Simulation summary

[HSE06-D3(BJ)//r2SCAN+rVV10] α-cristobalite SiO₂(101) with single silanols (one OH per surface Si) at 4.9 per nm², reaction O-AlMeCl* + O3 → O-AlCl(CH2-OOOH)* (oxidant's insertion; following O-H* + AlMe2Cl → O-AlMeCl* + CH4; the grafted Al is bonded to one O and one OH of the surface), 1.63 nm² cell (remark: not checked against measurements; one determinant describes ozone poorly; the saddle may be that of another motion): Ea (relative to the adsorbed state) = 0.55 eV, ETS − E(separated reactants) = 0.25 eV, energy barrier of the reverse step = 2.39 eV, overall activation energy, largest rise from any state to a later one = 0.55 eV